{"formula": "tetragonal ordered Mg0.5Hg0.5S", "sg": "P-4m2, No. 115", "case": "-1% uniaxial strain along [100]", "xc": "WC", "E_strain [meV atom⁻¹]": 0.381, "uniaxial stress (tension positive) [GPa]": -0.472}
{"formula": "trigonal B2C8HgN8", "sg": "P-3m1, No. 164", "case": "+1.5% biaxial strain in the (0001) plane", "xc": "rVV10", "E_strain [meV atom⁻¹]": 0.925, "half-trace of the in-plane stress tensor (compression negative) [GPa]": 0.594}
{"formula": "Mg2SSe", "sg": "P-4m2", "case": "+1.5% biaxial strain in the (100) plane, other dimensions held", "xc": "PET-MAD-S 1.6 (machine-learned potential)", "E_strain [meV atom⁻¹]": 4.034, "half-trace of the in-plane stress tensor (compression negative) [GPa]": 1.716}
{"formula": "rhombohedral Se5Sn3Te", "sg": "R3, No. 146", "case": "+1.5% biaxial strain in the (0001) plane, other dimensions held", "xc": "rVV10", "E_strain [meV atom⁻¹]": 3.936, "half-trace of the in-plane stress tensor (compression negative) [GPa]": 1.471}
{"formula": "tetragonal BaNi4Si4Sr3", "sg": "I4mm, No. 107", "case": "+2.25% biaxial strain in the (100) plane", "xc": "rev-vdW-DF2", "remark": "doubtful", "E_strain [meV atom⁻¹]": 4.558}
{"formula": "hexagonal ordered Mg0.5Zn0.5O", "sg": "P-6m2, No. 187", "case": "+0.8% uniaxial strain along [1-100]", "xc": "LDA", "E_strain [meV atom⁻¹]": 0.198, "uniaxial stress (tension positive) [GPa]": 0.708}
{"formula": "tetragonal Ta3W2Zr", "sg": "P4/mmm, No. 123", "case": "+3% uniaxial strain along [001]", "xc": "EAM (force field)", "E_strain [meV atom⁻¹]": 5.403, "uniaxial stress (tension positive) [GPa]": 3.067}
{"formula": "orthorhombic LaSe2 (lanthanum diselenide)", "sg": "Immm, No. 71", "case": "+0.75% biaxial strain in the (010) plane", "xc": "optB88-vdW", "E_strain [meV atom⁻¹]": 0.786, "half-trace of the in-plane stress tensor (compression negative) [GPa]": 0.559}
{"formula": "rhombohedral Al3InP2Sb2", "sg": "R3m, No. 160", "case": "+1% biaxial strain in the (0001) plane", "xc": "PET-OMat-S (machine-learned potential)", "E_strain [meV atom⁻¹]": 2.045, "half-trace of the in-plane stress tensor (compression negative) [GPa]": 1.196}
{"formula": "defect zincblende P4Si3", "case": "-1.5% biaxial strain in the (110) plane", "xc": "r2SCAN", "E_strain [meV atom⁻¹]": 5.206, "half-trace of the in-plane stress tensor (compression negative) [GPa]": -2.978}
{"formula": "InAlN2", "sg": "P3m1", "case": "+0.75% uniaxial strain along [0001]", "xc": "PET-OMat-S (machine-learned potential)", "E_strain [meV atom⁻¹]": 0.548, "uniaxial stress (tension positive) [GPa]": 1.840}
{"formula": "tetragonal GaMnV", "sg": "I4mm, No. 107", "case": "-0.75% uniaxial strain along [001]", "xc": "PET-OMat-S (machine-learned potential)", "E_strain [meV atom⁻¹]": 0.318, "uniaxial stress (tension positive) [GPa]": -1.019}
{"formula": "α′-Ag3In", "sg": "Pm-3m, No. 221", "case": "-0.5% uniaxial strain along [111]", "xc": "PET-OMAD-S (machine-learned potential)", "E_strain [meV atom⁻¹]": 0.127, "uniaxial stress (tension positive) [GPa]": -0.426}
{"formula": "α-dibismuth tritelluride", "case": "+3% uniaxial strain along [11-20], other dimensions held", "xc": "r²SCAN+D3(BJ)", "E_strain [meV atom⁻¹]": 6.459, "uniaxial stress (tension positive) [GPa]": 1.929}
{"formula": "α-stannous sulfide", "sg": "Pnma, No. 62", "case": "+2% biaxial strain in the (100) plane, other dimensions held", "xc": "PBEsol", "remark": "doubtful: it relaxed to a cell whose proportions differ from the given one's by over 8%", "E_strain [meV atom⁻¹]": 5.656, "half-trace of the in-plane stress tensor (compression negative) [GPa]": 1.824}
{"formula": "tetragonal Al2NiPt", "sg": "P4/mmm, No. 123", "case": "+0.8% uniaxial strain along [001]", "xc": "SevenNet-l3i5 (machine-learned potential)", "remark": "doubtful: it relaxed to a cell whose proportions differ from the given one's by over 8%", "E_strain [meV atom⁻¹]": 0.249, "uniaxial stress (tension positive) [GPa]": 0.759}